The band of the Si-I stretch of I bonded to Si (mixed with the skeletal bend at SiH2 bonded to I and O; one mode per cell) at the reacting site after the step O-H* + SiH2I2 → O-SiH2I* + HI on α-cristobalite SiO2(101) surface with 4.9 single silanol groups per nm² (slab model with a cell area of 1.6 nm²) was studied in PBEsol (remark: the product may have lower forms), where its mean length of the stretching bonds equals 2.470 Å.
Within optB88-vdW//r²SCAN+rVV10, the reaction TiCl4 → TiCl3* + Cl* on bare (0001) face of cobalt (0.84 nm² periodic slab model) (remark: not checked against measurements) is found to have a reaction energy (from the separated reactants to the adsorbed products) of -2.34 eV.